DFT results

At the MACE-MPA-0+D3(BJ) (machine-learned potential) level, Nb2Mo2O11 in R-3m shows an elastic constant C44 of 21.29 GPa and a Poisson's ratio (Hill average) of 0.266.
At the PET-MAD-S 1.6+D3(BJ) (machine-learned potential) level, Cs2ThI6 in P-3m1 shows an elastic constant C44 of 1.35 GPa and a Poisson's ratio (Hill average) of 0.343.